Relaxed structures from a DFT study of interstitial As in MgZnSe2 (P-4m2)

They can include metastable forms and reference structures, such as a clean host or a free molecule. Learned potentials proposed many of the starting structures, and made any amorphous part.

A periodic cell (AsMg12Se24Zn12, charge +3), relaxed in r2SCAN+rVV10 with forces of up to 0.11 eV/Å left:
49
Lattice="-4.0806 -8.1612 -5.8158 4.0806 -8.1612 5.8158 -8.1612 4.0806 5.8158" pbc="T T T"
Mg -4.142 -8.134 -5.73
Zn -2.083 -10.181 -2.893
Zn -6.053 -6.1 -2.808
Zn -2.172 -6.059 -2.783
Se -2.085 -12.221 -1.542
Se -6.083 -8.151 -1.522
Se -2.026 -8.136 -1.545
Se -6.152 -4.045 -1.517
Se -2.111 -4.032 -1.455
Mg -0.114 -12.195 0.033
Mg -4.043 -8.168 0.001
Mg -8.046 -8.115 0.027
Mg -4.164 -4.093 0.04
Mg -0.082 -8.152 0.073
Mg -0.117 -4.084 0.066
Mg -8.088 -3.987 0.063
Se -0.022 -14.229 1.549
Se -4.114 -10.216 1.525
Se -8.239 -6.06 1.491
Se -4.103 -6.132 1.532
Se -0.027 -2.034 1.525
Se -0.032 -10.184 1.576
Se -0.028 -6.115 1.552
Se -4.149 -1.995 1.599
Se -8.121 -1.867 1.672
As -6.245 0.03 1.895
Zn -6.168 -10.088 2.839
Zn -6.178 -6.181 2.795
Zn -2.089 -10.2 2.902
Zn -2.07 -6.107 2.9
Zn 2.018 -6.058 2.88
Zn 1.907 -10.193 3.02
Zn -2 -2.019 2.961
Zn -6.027 -2.434 3.188
Se -6.307 -8.127 4.24
Se 2.099 -8.114 4.25
Se -2.106 -8.155 4.318
Se -2.077 -4.082 4.273
Se -6.136 -0.161 4.32
Se -6.122 -11.95 4.47
Se -6.151 -4.363 4.457
Mg -4.276 -8.126 5.617
Mg 0.053 -8.188 5.663
Mg -4.04 -4.087 5.822
Mg -0.031 -4.047 5.758
Se -4.128 -2.038 7.298
Se -0.003 -6.158 7.381
Se -3.998 -6.181 7.501
Zn -1.914 -5.368 8.621

A periodic cell (AsMg24Se48Zn24, atomic moments summing to 0.5 μB), relaxed in r2SCAN+rVV10:
97
Lattice="0 8.1612 11.6317 8.1612 -12.2419 0 8.1612 12.2419 0" pbc="T T T"
Mg 4.026 -4.01 0.018
Mg 4.087 0.002 0.002
Mg 8.178 -0.002 0.008
Mg 16.303 -0.011 0.001
Se 12.351 2.1 1.378
Se 8.173 -10.218 1.522
Se 8.138 -6.153 1.497
Se 8.13 -2.076 1.499
Se 12.265 -2.084 1.467
Se 4.113 2.03 1.534
Se 8.156 2.091 1.467
Se 4.081 6.085 1.51
Se 8.125 6.173 1.508
Se 12.227 6.185 1.515
Se 8.133 10.213 1.544
Se 4.067 -1.999 1.568
Zn 10.322 2.389 2.604
Zn 10.213 -2.44 2.691
Zn 10.187 -6.31 2.851
Zn 6.112 -6.111 2.893
Zn 6.116 -2.037 2.944
Zn 2.062 1.995 2.887
Zn 6.155 2.048 2.933
Zn 14.298 2.061 2.9
Zn 6.105 6.116 2.921
Zn 10.173 6.345 2.857
Zn 6.099 10.196 2.929
Zn 10.174 10.268 2.92
Se 10.191 4.356 4.235
Se 10.176 -4.342 4.269
Se 6.116 -4.084 4.299
Se 2.02 0.019 4.323
Se 6.155 0.007 4.319
Se 14.209 0.014 4.279
Se 2.041 3.985 4.301
Se 6.138 4.08 4.306
Se 14.264 4.088 4.277
Se 6.084 8.159 4.3
Se 10.179 8.277 4.325
As 9.997 1.282 4.65
Se 10.154 -1.087 4.697
Mg 8.145 -8.15 5.8
Mg 8.16 -4.057 5.82
Mg 4.084 0.005 5.821
Mg 8.198 4.023 5.813
Mg 4.087 4.074 5.819
Mg 12.203 4.092 5.775
Mg 4.035 8.156 5.816
Mg 8.127 8.153 5.826
Mg 12.234 8.168 5.824
Mg 8.105 12.242 5.798
Mg 12.252 -0.071 5.904
Mg 8.077 0.01 6.018
Se 8.154 -6.117 7.331
Se 4.044 2.043 7.348
Se 12.192 2.05 7.338
Se 4.07 6.116 7.34
Se 8.151 6.098 7.324
Se 12.231 6.115 7.33
Se 8.136 10.207 7.332
Se 8.117 14.287 7.311
Se 4.1 10.139 7.431
Se 12.227 10.207 7.35
Se 8.081 -2.093 7.46
Se 8.043 2.091 7.495
Zn 10.152 2.042 8.748
Zn 2.029 6.118 8.719
Zn 6.118 6.131 8.704
Zn 10.186 6.118 8.704
Zn 14.273 6.122 8.698
Zn 10.177 10.221 8.699
Zn 6.091 14.292 8.692
Zn 10.151 14.299 8.693
Zn 6.049 -2.068 8.804
Zn 10.175 -2.062 8.753
Zn 6.018 2.087 8.812
Zn 6.143 10.177 8.766
Se 6.092 0.011 10.117
Se 10.191 -0.01 10.115
Se 2.005 4.082 10.099
Se 6.053 4.136 10.142
Se 10.184 4.092 10.113
Se 14.266 4.079 10.07
Se 2.034 8.136 10.13
Se 6.137 8.14 10.129
Se 14.252 8.116 10.135
Se 10.178 8.169 10.076
Se 6.094 12.258 10.078
Se 10.161 12.264 10.082
Mg 8.134 -0.028 11.615
Mg 8.12 4.05 11.6
Mg 12.243 4.029 11.594
Mg 12.194 8.139 11.606
Mg 4.079 12.214 11.622
Mg 8.12 12.303 11.6
Mg 12.213 12.343 11.58
Mg 8.121 16.361 11.614

A periodic cell (AsMg12Se24Zn12, atomic moments summing to 0.5 μB), relaxed in r2SCAN+rVV10 with forces of up to 0.13 eV/Å left:
49
Lattice="-4.0806 -8.1612 -5.8158 4.0806 -8.1612 5.8158 -8.1612 4.0806 5.8158" pbc="T T T"
Zn -5.964 -6.509 -3.251
Zn -2.051 -6.108 -2.853
Zn -2.138 -10.213 -2.794
Se -6.17 -8.406 -1.573
Se -2.076 -12.291 -1.496
Se -2.101 -8.133 -1.477
Se -2.11 -4.044 -1.54
As -6.35 -5.399 -1.205
Mg -8.135 -8.052 0.036
Mg -4.173 -8.123 -0.037
Mg -4.121 -4.032 -0.001
Mg -8.23 -4.089 0.192
Se 0.152 -14.379 1.359
Se 0.061 -10.19 1.414
Se -4.105 -10.179 1.457
Se -4.131 -6.09 1.505
Se 0.006 -6.101 1.466
Se 0.005 -2.066 1.494
Se -4.055 -2.016 1.528
Se -8.177 -1.989 1.647
Se -8.263 -6.134 1.726
Zn -2.005 -9.881 2.62
Zn -2.05 -6.015 2.811
Zn -2.027 -2.206 2.831
Zn -6.1 -10.196 2.925
Zn -6.129 -6.102 2.949
Zn -6.073 -2.003 2.92
Se -6.01 -12.274 4.245
Se 2.059 -8.171 4.231
Se -2.045 -7.982 4.208
Se -6.076 -8.168 4.303
Se -2.03 -4.119 4.303
Se -6.069 -4.047 4.294
Se -6.091 0.022 4.312
Se -2.112 -11.168 4.662
Mg -0.009 -8.216 5.708
Mg -8.14 -4.044 5.744
Mg -8.155 -8.188 5.761
Mg -4.032 -8.198 5.814
Mg -4.057 -4.057 5.844
Mg -0.001 -4.119 5.835
Mg -8.179 0.006 5.754
Se 0.037 -6.208 7.265
Se -4.026 -6.134 7.326
Se -4.058 -2.001 7.347
Zn -1.969 -6.162 8.691
Zn -6.084 -6.12 8.673
Zn -6.121 -2.034 8.68
Mg -4.015 -4.182 11.498

A periodic cell (AsMg24Se48Zn24, atomic moments summing to 0.5 μB), relaxed in r2SCAN+rVV10:
97
Lattice="0 8.1612 11.6317 8.1612 -12.2419 0 8.1612 12.2419 0" pbc="T T T"
Mg 8.147 8.198 -0.001
Se 8.282 -2.132 1.388
Se 8.183 -10.236 1.526
Se 8.174 -6.186 1.493
Se 4.085 -2.099 1.467
Se 12.26 -2.041 1.54
Se 12.239 2.006 1.518
Se 4.064 2.057 1.479
Se 8.199 2.06 1.451
Se 4.068 6.143 1.502
Se 12.222 6.064 1.488
Se 8.158 6.162 1.52
Se 8.195 10.215 1.548
Zn 6.249 -2.436 2.601
Zn 6.151 2.402 2.68
Zn 6.11 -6.361 2.825
Zn 10.199 -6.139 2.9
Zn 10.222 -2.069 2.917
Zn 2.054 2.033 2.93
Zn 10.204 2.04 2.901
Zn 14.291 1.962 2.882
Zn 10.204 6.118 2.901
Zn 6.11 6.298 2.87
Zn 6.145 10.239 2.901
Zn 10.247 10.187 2.931
Se 6.108 -4.388 4.233
Se 10.187 -4.102 4.287
Se 2.089 -0.007 4.308
Se 10.146 -0.012 4.271
Se 14.284 -0.014 4.312
Se 14.284 3.951 4.295
Se 2.054 4.071 4.294
Se 10.189 4.072 4.28
Se 6.117 4.309 4.259
Se 6.124 8.248 4.317
Se 10.225 8.15 4.298
As 5.911 -1.311 4.636
Se 6.084 1.057 4.689
Mg 8.117 -4.101 5.776
Mg 12.208 -0.01 5.785
Mg 4.101 4.038 5.813
Mg 0.007 4.068 5.812
Mg 8.143 4.08 5.798
Mg 12.234 4.09 5.802
Mg 4.067 8.146 5.816
Mg 8.178 8.167 5.821
Mg 12.277 8.215 5.812
Mg 8.182 12.228 5.815
Mg 8.184 0.048 5.887
Mg 4.006 -0.039 6.01
Se 8.161 -6.125 7.327
Se 8.121 -2.06 7.339
Se 12.247 2.031 7.304
Se 4.082 6.099 7.326
Se 8.167 6.117 7.334
Se 12.243 6.135 7.318
Se 4.048 10.2 7.32
Se 8.153 14.271 7.333
Se 4.027 2.064 7.443
Se 8.195 2.087 7.404
Se 8.146 10.199 7.355
Se 12.123 10.135 7.506
Zn 6.079 -2.06 8.744
Zn 10.179 -2.061 8.704
Zn 6.12 2.032 8.738
Zn 10.246 2.043 8.716
Zn 2.041 6.119 8.701
Zn 6.122 6.112 8.704
Zn 10.211 6.117 8.702
Zn 14.276 6.116 8.702
Zn 6.091 10.218 8.694
Zn 6.112 14.284 8.697
Zn 10.109 10.155 8.842
Zn 10.148 14.295 8.764
Se 6.118 -0.017 10.112
Se 10.185 -0.013 10.068
Se 2.007 4.1 10.108
Se 6.124 4.078 10.103
Se 10.254 4.074 10.074
Se 14.283 4.078 10.087
Se 14.286 8.135 10.114
Se 2.039 8.152 10.091
Se 6.098 8.165 10.072
Se 6.093 12.25 10.09
Se 10.163 12.249 10.127
Se 10.167 8.099 10.157
Mg 8.206 3.973 11.545
Mg 8.17 -0.056 11.612
Mg 4.061 4.022 11.587
Mg 12.255 4.102 11.622
Mg 0.009 8.142 11.624
Mg 4.083 8.141 11.614
Mg 8.107 8.136 11.615
Mg 12.236 8.136 11.625
Mg 12.218 12.192 11.607
Mg 4.044 12.268 11.597
Mg 8.132 12.294 11.615

A periodic cell (AsMg12Se24Zn12, atomic moments summing to 0.5 μB), relaxed in r2SCAN+rVV10 with forces of up to 0.10 eV/Å left:
49
Lattice="-4.0806 -8.1612 -5.8158 4.0806 -8.1612 5.8158 -8.1612 4.0806 5.8158" pbc="T T T"
As -5.06 -7.012 -2.277
Se -1.997 -12.213 -1.559
Se -1.836 -8.179 -1.562
Se -1.996 -4.075 -1.548
Se -6.195 -8.913 -1.184
Mg -4.11 -4.212 -0.159
Mg -4.097 -12.089 -0.143
Mg -3.946 -8.174 -0.091
Mg -8.219 -3.987 0.008
Se 0.33 -14.167 1.351
Se -8.081 -6.08 1.446
Se -4.019 -2.112 1.385
Se -4.028 -10.17 1.511
Se 0.012 -10.131 1.518
Se -4.018 -6.156 1.455
Se 0.064 -6.091 1.475
Se -8.019 -1.967 1.502
Se 0.076 -2.015 1.498
Zn -2.024 -2.281 2.738
Zn -2.675 -13.792 2.841
Zn -1.985 -6.192 2.814
Zn -6.031 -6.096 2.831
Zn -5.979 -2.03 2.84
Zn -6.097 -10.166 2.851
Zn 2.008 -10.181 2.927
Zn -2.033 -10.02 2.853
Zn -10.1 -6.104 2.863
Zn 2.041 -6.13 2.93
Zn -10.009 -2.027 2.886
Se -6.121 -12.216 4.235
Se -6.081 -8.115 4.208
Se -2.033 -4.223 4.191
Se -6.011 -4.058 4.213
Se -6.084 0.03 4.208
Se -2.137 -11.951 4.294
Se -2.01 -8.098 4.293
Se 2.067 -8.144 4.319
Mg -8.1 -8.033 5.748
Mg -8.115 -12.189 5.813
Mg 0.029 -8.169 5.803
Mg -4.077 -8.12 5.771
Mg -4.016 -4.053 5.777
Mg -7.997 -4.048 5.784
Mg -8.11 0.034 5.772
Mg -4.172 -0.017 5.866
Se -0.293 -6.007 7.126
Se -4.18 -6.088 7.302
Se -4.107 -2.066 7.374
Zn -2.191 -6.075 8.694

A periodic cell (AsMg12Se24Zn12, charge +2, atomic moments summing to 0.6 μB), relaxed in r2SCAN+rVV10 with forces of up to 0.12 eV/Å left:
49
Lattice="-4.0806 -8.1612 -5.8158 4.0806 -8.1612 5.8158 -8.1612 4.0806 5.8158" pbc="T T T"
As -4.864 -6.355 -2.229
Se -2.006 -12.3 -1.557
Se -5.976 -8.398 -1.61
Se -1.95 -8.238 -1.568
Se -2.009 -4.097 -1.561
Se -6.221 -3.642 -1.325
Mg -3.923 -8.255 0.048
Mg -8.115 -8.143 -0.036
Mg -4.013 -4.135 -0.004
Mg -8.307 -4.032 0.141
Se 0.272 -14.463 1.429
Se 0.131 -2.147 1.442
Se -4.027 -2.041 1.43
Se -4.073 -10.276 1.529
Se -0.035 -10.25 1.524
Se -4.066 -6.173 1.486
Se 0.04 -6.165 1.463
Se -8.074 -6.139 1.487
Se -8.019 -1.967 1.528
Zn -1.952 -2.219 2.641
Zn -2.049 -9.935 2.839
Zn -1.994 -6.075 2.814
Zn -2.9 -13.337 2.891
Zn -6.138 -10.192 2.885
Zn 2.007 -10.219 2.872
Zn -10.096 -6.205 2.869
Zn -6.068 -6.155 2.91
Zn -5.99 -2.066 2.901
Zn -9.913 -2.071 2.97
Se -6.092 -12.257 4.237
Se 2.059 -8.164 4.208
Se -6.078 -4.102 4.238
Se -2.079 -4.06 4.184
Se -6.021 0.001 4.215
Se -6.123 -8.195 4.287
Se -2.03 -8.017 4.279
Mg -0.036 -4.008 5.632
Mg 0.054 -8.192 5.72
Mg -8.07 -0.092 5.723
Mg -8.162 3.88 5.678
Mg -8.162 -8.168 5.795
Mg -4.077 -8.132 5.776
Mg -8.08 -4.14 5.794
Mg -4.068 -4.076 5.774
Se -0.235 -6.07 7.156
Se -4.162 -6.107 7.293
Se -4.034 -2.028 7.27
Zn -6.079 -2.049 8.631
Zn -2.2 -6.135 8.692

A periodic cell (AsMg12Se24Zn12, charge +2, atomic moments summing to 0.6 μB), relaxed in r2SCAN+rVV10 with forces of up to 0.13 eV/Å left:
49
Lattice="-4.0806 -8.1612 -5.8158 4.0806 -8.1612 5.8158 -8.1612 4.0806 5.8158" pbc="T T T"
Zn -6.167 -5.96 -2.954
Zn -2.137 -6.058 -2.853
Zn -2.165 -10.159 -2.756
Se -5.993 -8.147 -1.699
Se -2.043 -8.092 -1.473
Se -6.115 -4.006 -1.494
Se -2.071 -4.04 -1.467
Se -2.1 -12.186 -1.448
Mg -8.19 -4.097 -0.079
Mg -0.029 -16.214 -0.01
Mg -0.046 -12.162 0.072
Mg -4.145 -12.139 0.062
Mg -4.061 -8.084 0.073
Mg -0.023 -8.071 0.084
Mg -4.097 -4.002 0.058
As -7.149 -7.978 0.877
Se 0.112 -2.001 1.419
Se -0.043 -14.221 1.547
Se -8.334 -2.076 1.466
Se -4.093 -10.118 1.585
Se -0.03 -10.12 1.569
Se -4.14 -6.023 1.588
Se -0.112 -6.029 1.598
Se -4.123 -1.945 1.614
Se -8.184 -5.954 1.753
Zn -1.874 -2.073 2.69
Zn -6.393 -1.899 2.803
Zn 1.964 -10.174 2.979
Zn -6.067 -10.121 3.013
Zn -2.048 -10.104 2.958
Zn -2.134 -6.035 2.991
Zn 1.845 -6.033 3.012
Zn -6.071 -5.924 3.092
Se -6.165 -12.203 4.278
Se 2.008 -8.1 4.301
Se -6.187 -8.048 4.343
Se -2.138 -3.903 4.348
Se -6.107 0.032 4.29
Se -2.082 -8.074 4.351
Se -6.087 -3.832 4.4
Mg -4.076 -1.436 4.502
Mg -4.136 -8.146 5.836
Mg -0.021 -8.075 5.84
Mg -8.148 -0.011 5.793
Mg -4.099 -4.223 5.96
Se -0.042 -6.039 7.352
Se -4.159 -1.982 7.403
Se -4.13 -6.182 7.454
Zn -2.039 -6.087 8.739

A periodic cell (AsMg12Se24Zn12, charge +2, atomic moments summing to 0.6 μB), relaxed in r2SCAN+rVV10 with forces of up to 0.16 eV/Å left:
49
Lattice="-4.0806 -8.1612 -5.8158 4.0806 -8.1612 5.8158 -8.1612 4.0806 5.8158" pbc="T T T"
Zn -2.124 -10.039 -3.016
Zn -2.119 -6.059 -2.965
Zn -6.099 -6.285 -2.672
Se -2.072 -12.178 -1.564
Se -2.088 -8.096 -1.584
Se -2.137 -4.051 -1.582
Se -6.218 -4.031 -1.613
Se -6.155 -8.285 -1.417
Mg -4.161 -4.079 -0.073
Mg -0.095 -4.076 -0.071
Mg -4.056 -8.227 -0.008
Mg -8.229 -4.085 -0.007
Mg -2.769 -12.302 1.287
Se -4.214 -6.134 1.416
Se -0.072 -6.117 1.445
Se -0.052 -2.01 1.438
Se -0.174 -14.218 1.5
Se -4.115 -10.217 1.546
Se -0.156 -10.197 1.498
Se -8.219 -6.123 1.524
Se -4.17 -2.084 1.508
Se -8.228 -2.049 1.509
Zn -2.187 -6.124 2.704
Zn -2.079 -1.889 2.732
Zn -6.167 -10.248 2.906
Zn 1.936 -10.189 2.871
Zn -6.177 -6.084 2.886
Zn -6.206 -2.051 2.915
Zn -2.146 -9.948 2.988
Se -2.143 -4.019 4.101
Se -6.106 -8.159 4.211
Se -6.194 -12.232 4.309
Se 1.937 -8.157 4.256
Se -2.105 -7.985 4.349
Se -6.101 -4.087 4.29
Se -6.192 -0.03 4.293
As -0.144 -5.146 4.83
Mg -8.192 -4.083 5.737
Mg -4.151 -8.153 5.849
Mg -0.044 -8.196 5.847
Mg -8.018 -8.129 5.776
Mg 3.98 -8.111 5.762
Mg -4.183 -0.003 5.833
Mg -4.098 -4.097 5.864
Se -4.109 -2.042 7.338
Se -4.157 -6.119 7.358
Se -0.022 -6.29 7.595
Zn -6.172 -2.12 8.609
Zn -2.193 -6.124 8.816

A periodic cell (AsMg12Se24Zn12, charge +1), relaxed in r2SCAN+rVV10 with forces of up to 0.11 eV/Å left:
49
Lattice="-4.0806 -8.1612 -5.8158 4.0806 -8.1612 5.8158 -8.1612 4.0806 5.8158" pbc="T T T"
Zn -2.312 -10.166 -2.983
Zn -6.069 -6.033 -2.988
Zn -2.082 -6.097 -2.935
Se -2.008 -12.159 -1.61
Se -2.007 -8.157 -1.615
Se -2.015 -4.07 -1.562
Se -6.095 -4.02 -1.602
Se -6.157 -8.031 -1.537
Mg -8.195 -3.951 -0.229
Mg -4.067 -12.119 -0.133
Mg -4.052 -8.115 -0.113
Mg -4.067 -3.99 -0.082
Mg -0.028 -12.183 -0.015
Mg -0.037 -8.124 0.007
Mg -0.017 -0.054 -0.009
Mg -0.168 -4.056 0.189
Se -8.885 -6.176 0.877
Se -4.013 -10.111 1.433
Se -4 -6.064 1.414
Se 0.017 -14.264 1.454
Se 0.051 -10.164 1.515
Se -8.234 -2.088 1.463
Se -4.126 -1.983 1.47
Se -0.055 -6.146 1.638
Se -0.332 -1.978 1.661
Zn -6.034 -9.95 2.745
Zn -6.171 -2.229 2.651
Zn -1.995 -10.126 2.859
Zn 2.028 -6.1 2.943
Zn -2.052 -6.091 2.972
Zn -5.593 -6.13 3.141
Zn -2.26 -1.979 3.059
Se -6.191 -11.829 4.214
Se -6.108 -8.095 4.298
Se -2.096 -8.142 4.296
Se 2.028 -8.145 4.295
Se -6.162 -4.146 4.254
Se -2.147 -4.051 4.346
Se -6.236 -0.927 4.682
As -6.364 1.494 4.773
Mg -4.029 -0.242 5.75
Mg -0.035 -8.105 5.767
Mg -4.067 -8.146 5.874
Mg -4.155 -4.081 5.885
Se 0.119 -5.997 7.189
Se -3.995 -6.114 7.404
Se -4.063 -2.065 7.42
Zn -1.816 -5.605 8.499
Zn -6.08 -6.084 8.738

A periodic cell (AsMg24Se48Zn24, charge +1), relaxed in r2SCAN+rVV10:
97
Lattice="0 8.1612 11.6317 8.1612 -12.2419 0 8.1612 12.2419 0" pbc="T T T"
Mg 8.151 -12.216 0.001
Mg 4.002 -3.99 0.025
Mg 4.095 0.031 0.013
Mg 4.038 4.112 0.002
Mg 8.231 0.024 0.075
Mg 8.15 4.089 0.073
Se 12.348 2.109 1.431
Se 8.205 -10.174 1.51
Se 8.142 -6.114 1.498
Se 8.154 -2.072 1.512
Se 12.269 -2.074 1.463
Se 4.133 2.076 1.519
Se 4.058 6.128 1.523
Se 8.086 6.211 1.476
Se 12.21 6.207 1.518
Se 8.159 10.238 1.522
Se 4.084 -1.978 1.558
Se 8.266 2.067 1.621
Zn 10.226 -2.355 2.724
Zn 10.425 2.556 2.757
Zn 10.136 6.46 2.801
Zn 10.169 -6.234 2.877
Zn 6.109 -6.06 2.877
Zn 6.126 -2.03 2.935
Zn 2.086 2.058 2.884
Zn 6.156 2.074 2.938
Zn 14.337 2.105 2.88
Zn 6.091 6.157 2.919
Zn 6.13 10.186 2.887
Zn 10.2 10.322 2.898
Se 14.305 0.02 4.224
Se 10.101 4.514 4.237
Se 10.189 -4.256 4.295
Se 6.113 -4.061 4.306
Se 6.156 0.018 4.3
Se 2.064 0.069 4.302
Se 2.03 4.041 4.306
Se 6.091 4.117 4.289
Se 14.268 4.126 4.26
Se 6.087 8.188 4.305
Se 10.176 8.343 4.317
Se 10.2 -0.991 4.758
As 10.031 1.411 4.831
Mg 12.171 4.241 5.662
Mg 8.136 -8.094 5.793
Mg 8.155 -4.025 5.827
Mg 12.423 -0.314 5.837
Mg 4.103 0.013 5.824
Mg 4.066 4.092 5.837
Mg 8.112 4.078 5.826
Mg 4.056 8.131 5.846
Mg 8.133 8.174 5.824
Mg 12.225 8.2 5.822
Mg 8.169 12.213 5.773
Mg 8.034 0.009 6.02
Se 11.582 1.946 6.75
Se 8.167 -6.085 7.338
Se 8.129 6.135 7.345
Se 12.224 6.138 7.337
Se 8.17 10.219 7.347
Se 8.158 14.291 7.263
Se 4.002 2.049 7.352
Se 4.081 6.112 7.379
Se 12.233 10.225 7.364
Se 8.085 -2.074 7.475
Se 7.851 2.112 7.455
Se 4.146 10.08 7.509
Zn 9.918 2.039 8.688
Zn 2.036 6.134 8.739
Zn 10.166 6.144 8.703
Zn 14.283 6.181 8.664
Zn 10.203 10.231 8.732
Zn 10.169 14.295 8.729
Zn 6.051 -2.052 8.815
Zn 10.172 -2.054 8.766
Zn 6.119 6.154 8.757
Zn 6.212 10.128 8.793
Zn 5.915 2.106 8.871
Zn 6.561 14.265 9.002
Se 10.177 4.067 10.041
Se 14.215 4.1 10.036
Se 6.074 0.02 10.142
Se 10.189 0.036 10.072
Se 14.252 8.131 10.148
Se 2.044 8.153 10.143
Se 10.19 8.177 10.094
Se 6.109 12.22 10.133
Se 10.141 12.268 10.12
Se 10.141 16.333 10.104
Se 6.04 4.157 10.176
Se 6.186 8.151 10.203
Mg 8.142 0.017 11.608
Mg 12.191 4.035 11.588
Mg 8.136 4.072 11.59
Mg 12.199 8.161 11.627
Mg 12.202 12.346 11.609
Mg 8.092 16.404 11.599

A periodic cell (AsMg12Se24Zn12, charge +2, atomic moments summing to 0.6 μB), relaxed in r2SCAN+rVV10 with forces of up to 0.16 eV/Å left:
49
Lattice="-4.0806 -8.1612 -5.8158 4.0806 -8.1612 5.8158 -8.1612 4.0806 5.8158" pbc="T T T"
Zn -2.187 -10.194 -2.917
Zn -2.1 -6.085 -2.934
Zn -6.149 -6.032 -2.936
Se -2.072 -12.222 -1.596
Se -6.099 -8.123 -1.628
Se -2.025 -8.148 -1.625
Se -2.021 -4.051 -1.578
Se -6.13 -4.01 -1.589
Mg -4.051 -8.136 -0.116
Mg -4.078 -4.012 -0.105
Mg -8.103 -3.934 -0.059
Mg -0.078 -12.196 -0.018
Mg -0.055 -8.167 -0.028
Mg -7.877 -8.48 0.066
Mg -0.165 -4.178 0.12
Se -8.35 -6.191 1.29
Se -4.078 -10.145 1.433
Se -4.079 -6.08 1.388
Se -4.098 -1.989 1.438
Se -0.042 -14.224 1.508
Se -0.007 -10.177 1.506
Se -8.218 -1.974 1.502
Se -0.106 -2.022 1.487
Se -0.082 -6.201 1.585
Zn -6.129 -2.206 2.664
Zn -2.057 -10.136 2.843
Zn -6.058 -9.974 2.801
Zn 1.988 -10.14 2.925
Zn -5.904 -6.115 2.913
Zn -2.122 -6.114 2.901
Zn 1.975 -6.127 2.911
Zn -2.13 -2.036 2.891
Se -6.208 -4.114 4.188
Se -6.154 -11.892 4.325
Se -6.187 -8.062 4.258
Se -2.138 -8.138 4.255
Se 1.964 -8.133 4.306
Se -2.128 -4.06 4.254
Se -6.095 -0.696 4.688
As -5.85 1.638 5.104
Mg -0.041 -4.016 5.71
Mg -4.121 -8.104 5.797
Mg -0.113 -8.092 5.765
Mg 3.976 -8.089 5.821
Mg -4.173 -4.105 5.755
Se -0.019 -6.035 7.293
Se -4.1 -6.091 7.375
Se -4.074 -2.198 7.448
Zn -2.038 -5.419 8.374

A periodic cell (AsMg12Se24Zn12, charge +1), relaxed in r2SCAN+rVV10:
49
Lattice="-4.0806 -8.1612 -5.8158 4.0806 -8.1612 5.8158 -8.1612 4.0806 5.8158" pbc="T T T"
Zn -2.056 -6.166 -2.931
Zn -5.919 -6.111 -2.944
Se -1.995 -12.241 -1.646
Se -2.071 -8.179 -1.567
Se -6.174 -8.131 -1.586
Se -6.133 -4.08 -1.581
Se -2.15 -4.13 -1.561
Mg -4.026 -12.105 -0.188
Mg -4.113 -8.118 -0.067
Mg -0.045 -12.279 -0.023
Mg -0.058 -8.161 -0.032
Mg -4.136 -4.088 -0.012
Mg -0.194 -4.125 0.069
Mg -8.058 -4.047 0.051
Se 0.091 -14.362 1.419
Se -4.145 -10.157 1.446
Se -0.191 -10.219 1.456
Se -0.087 -6.175 1.541
Se -8.19 -6.131 1.452
Se -4.123 -6.115 1.494
Se -0.022 -2.056 1.521
Se -4.074 -2.033 1.488
Se -8.137 -2.055 1.578
Zn -6.174 -9.917 2.762
Zn -6.154 -6.087 2.848
Zn -6.083 -2.251 2.814
Zn -2.156 -10.19 2.88
Zn 1.715 -10.242 2.925
Zn -10.206 -6.111 2.852
Zn -2.11 -6.148 2.896
Zn 1.982 -6.147 2.862
Zn -2.055 -2.039 2.9
As -7.211 1.771 3.604
Se 1.991 -8.19 4.238
Se -2.088 -8.177 4.285
Se -6.169 -8.039 4.271
Se -6.124 -4.149 4.327
Se -2.076 -4.104 4.272
Se -5.982 -11.736 4.395
Se -6.295 -0.375 4.396
Mg -4.132 -8.327 5.738
Mg -0.038 -8.165 5.777
Mg -4.072 -4.147 5.837
Mg -4.118 -0.011 5.765
Se 0.343 -5.998 7.104
Se -4.407 -6.306 7.307
Se -4.139 -2.065 7.289
Zn -1.212 -5.295 8.661
Mg -4.073 -4.197 11.507

A periodic cell (AsMg12Se24Zn12, charge +3), relaxed in HSE06 with forces of up to 0.22 eV/Å left:
49
Lattice="-4.0806 -8.1612 -5.8158 4.0806 -8.1612 5.8158 -8.1612 4.0806 5.8158" pbc="T T T"
As -4.136 -8.159 -5.47
Se -3.931 -6.194 -4.089
Zn -6.163 -6.16 -2.763
Se -2.061 -12.298 -1.486
Se -6.124 -4.091 -1.482
Se -2.061 -4.043 -1.502
Se -6.084 -8.184 -1.436
Se -2.008 -8.169 -1.375
Mg -0.039 -12.39 0.006
Mg -4.087 -12.229 0.048
Mg -8.125 -8.123 0.033
Mg -0.025 -3.936 -0.027
Mg -4.065 -8.181 0.114
Mg 0.044 -8.165 0.093
Mg -4.083 -4.106 0.051
Mg -8.015 -4.089 0.186
Se -0.148 -10.322 1.431
Se -0.127 -5.999 1.404
Se -4.036 -2.033 1.528
Se -4.103 -10.246 1.617
Se -8.123 -6.157 1.602
Se -4.102 -6.123 1.569
Se -8.091 -2.006 1.587
Se 0.148 -1.971 1.702
Zn 1.815 -10.354 2.788
Zn 1.805 -5.984 2.796
Zn -2.067 -6.119 2.902
Zn -6.043 -2.065 2.94
Zn -2.052 -10.201 2.975
Zn -6.052 -9.998 2.973
Zn -6.087 -6.094 2.966
Zn -2.102 -2.004 2.986
Zn -9.998 -6.102 3.126
Zn -9.969 -2.076 3.12
Se 1.699 -8.17 3.979
Se -2.039 -8.139 4.3
Se -6.127 -4.071 4.338
Se -1.954 -4.071 4.26
Se -6.128 -8.101 4.411
Se -6.095 -0.056 4.384
Se -6.213 -12.243 4.578
Mg -4.016 -4.078 5.66
Mg -4.038 -8.206 5.812
Mg -0.058 -8.155 5.864
Se -4.045 -6.099 7.369
Se 0.045 -6.109 7.39
Se -4.072 -2.07 7.382
Zn -1.927 -6.319 8.76
Mg -4.18 -4.089 8.863
